Si(100)-(2×1), with one NH2 and one H on each dimer, and every NH2 on the same side of the row, band of the Si-N stretch of NH bonded to Mo and Si (mixed with the Mo-N stretch of NH bonded to Mo and Si; motion of the slab's own bonds; one mode per cell) at the reacting site after the step N-H* + MoO2Cl2 → N-MoO2Cl* + HCl, 1.2 nm² cell
functional: r²SCAN+rVV10
remark: the product may have lower forms
wave number (harmonic): 589 1/cm
harmonic wavenumber ν̃ of the deuterated analogue (D instead of H): 584 1/cm